Calculated properties

With r2SCAN, we obtain for B2 PdBe (Pm-3m) a density of 8.62 g/cm³, a cohesive energy of 4.53 eV/atom and a states at Fermi level of 0.465 per eV per atom. Experimentally, it has a density of 8.54 g/cm³ (X-ray density).

Calculations on rhombohedral Ag8 Al1 Ga7 O16 (R-3m) with HSE06 yield a density of 7.12 g/cm³ and an energy above competing phases of 3 meV/atom.

With r2SCAN, we obtain for cubic dysprosium monoselenide (DySe) (Fm-3m) a density of 8.52 g/cm³, an energy above competing phases of -31 meV/atom and a states at Fermi level of 0.47 per eV per atom.

With r2SCAN, we obtain for tetragonal double perovskite Sr2CdWO6 (I4/m) a density of 6.91 g/cm³, an energy above competing phases of 17 meV/atom and a cohesive energy of 5.58 eV/atom.

With r2SCAN, we obtain for Al10Ge2O19 (Cmc21) a density of 3.44 g/cm³, an energy above competing phases of 67 meV/atom and a cohesive energy of 6.11 eV/atom.

Calculations on orthorhombic B1 Ga1 Mn1 (Cmmm) with r2SCAN yield a density of 6.43 g/cm³, an energy above competing phases of 86 meV/atom and a states at Fermi level of 0.27 per eV per atom.

With PBEsol, we obtain for La2Ag5Al5 (Pmmm) a density of 6.75 g/cm³, an energy above competing phases of -8 meV/atom and a states at Fermi level of 0.34 per eV per atom.

With r2SCAN, we obtain for Li3Al4O7(OH) (P1) (no spin) a density of 2.55 g/cm³ and a cohesive energy of 5.55 eV/atom.

Calculations on triclinic Co5 O42 Si12 Sn1 Sr12 (P1) with r2SCAN+U yield a density of 4.08 g/cm³ and an energy above competing phases of 22 meV/atom.

Calculations on hexagonal Cd1 Pd1 Pr1 (P-62m) with r2SCAN yield a density of 8.56 g/cm³, an energy above competing phases of -16 meV/atom and a states at Fermi level of 0.68 per eV per atom.

Calculations on triclinic Ag8 Fe1 Hg8 Sb7 Se16 (P1) with r2SCAN+rVV10 yield a density of 7.63 g/cm³, an energy above competing phases of 61 meV/atom, a cohesive energy of 2.62 eV/atom and a states at Fermi level of 0.01 per eV per atom.

Calculations on InTi5N4 (P63/mmc) with r2SCAN yield a density of 6.00 g/cm³, an energy above competing phases of 14 meV/atom, a cohesive energy of 6.14 eV/atom and a states at Fermi level of 0.49 per eV per atom.

Calculations on tetragonal Ga4 Ge1 Mg2 (I4/mmm) with r2SCAN+rVV10 yield a density of 5.10 g/cm³, an energy above competing phases of 51 meV/atom, a cohesive energy of 2.93 eV/atom and a states at Fermi level of 0.22 per eV per atom.

With r2SCAN, we obtain for Ba3Ti2O7 (I4/mmm) (no spin) a density of 6.01 g/cm³ and a cohesive energy of 6.28 eV/atom.

Calculations on α-nickel diarsenide with r2SCAN yield a density of 7.21 g/cm³, an energy above competing phases of -53 meV/atom, a cohesive energy of 3.73 eV/atom and a states at Fermi level of 0.14 per eV per atom. As measured, it has a density of 7.244 g/cm³ (pararammelsbergite, 300 K).

Calculations on tetragonal Be2 Mo1 Ta2 (P4/mbm) with r2SCAN yield a density of 11.77 g/cm³, an energy above competing phases of -21 meV/atom, a cohesive energy of 6.07 eV/atom and a states at Fermi level of 0.46 per eV per atom.

With r2SCAN+rVV10, we obtain for tetragonal C1 Cr2 Si2 Th1 (P4/mmm) a density of 7.78 g/cm³, an energy above competing phases of 6 meV/atom, a cohesive energy of 5.67 eV/atom and a states at Fermi level of 0.56 per eV per atom.

With r2SCAN+rVV10, we obtain for In32SiP31 (P-43m) a density of 4.73 g/cm³, an energy above competing phases of 21 meV/atom, a cohesive energy of 3.44 eV/atom and a states at Fermi level of 0.16 per eV per atom.

With r2SCAN+rVV10, we obtain for orthorhombic As1 C1 V3 (Cmcm) a density of 6.70 g/cm³, an energy above competing phases of 19 meV/atom, a cohesive energy of 5.74 eV/atom and a states at Fermi level of 0.65 per eV per atom.

Calculations on tetragonal Se1 Te3 Zn4 (I-42m) with r2SCAN+rVV10 yield a density of 5.64 g/cm³, an energy above competing phases of 12 meV/atom and a cohesive energy of 2.71 eV/atom.

Calculations on triclinic O32 Tc1 Zr15 (P1) with r2SCAN yield a density of 5.81 g/cm³, an energy above competing phases of 17 meV/atom and a cohesive energy of 7.40 eV/atom.

With r2SCAN, we obtain for monoclinic N4 Y3 Zr2 (C2/m) a density of 6.08 g/cm³, an energy above competing phases of 42 meV/atom, a cohesive energy of 6.49 eV/atom and a states at Fermi level of 0.29 per eV per atom.

With BEEF-vdW, we obtain for tetragonal Hf1 Pd6 Sn1 (P4/mmm) a density of 11.65 g/cm³, an energy above competing phases of -1 meV/atom and a states at Fermi level of 0.19 per eV per atom.

With r2SCAN, we obtain for ScIrSi2 (Pnma) a density of 8.00 g/cm³, an energy above competing phases of 6 meV/atom, a cohesive energy of 6.06 eV/atom and a states at Fermi level of 0.15 per eV per atom.